DFT results

FeRuO4 (P2_1/c) by DFT (r2SCAN) => mean Fe spin magnetic moment including the spin polarization it induces 4.48 μ_B, mean Ru spin magnetic moment including the spin polarization it induces 2.35 μ_B